1. tetragonal cerium zirconium antimonide (CeZrSb) [I4/mmm, No. 139]: PBEsol energy to lift an f electron into the empty bands, in the Hubbard-I limit 1.6 eV
2. tetragonal NiCeBC [P4/nmm, No. 129]: PBEsol energy to lift an f electron into the empty bands, in the Hubbard-I limit 0.5 eV
3. PuFeC2 [Amm2]: PBEsol energy to lift an f electron into the empty bands, in the Hubbard-I limit 1.1 eV
4. cubic uranium dialuminide [Fd3̄m, No. 227]: PBEsol energy to lift an f electron into the empty bands, in the Hubbard-I limit 2.6 eV
5. UCoSb2 [P4/nmm]: PBEsol energy to lift an f electron into the empty bands, in the Hubbard-I limit 0.0 eV
6. tetragonal cerium nickel silicide (CeNiSi) [I4₁md, No. 109]: PBEsol energy to lift an f electron into the empty bands, in the Hubbard-I limit 1.0 eV